DFT results

We ran vdW-DF2 on ZnMe2 adsorbed on Ir(111), with a quarter layer of O in fcc hollows (2×2) (coverage 0.98 per nm², reacted: split into ZnCH3 (on Ir) and CH3 (on Ir), 1 Zn-C bond opened) and found that its shortest bond from adsorbate C to surface Ir is 2.17 Å.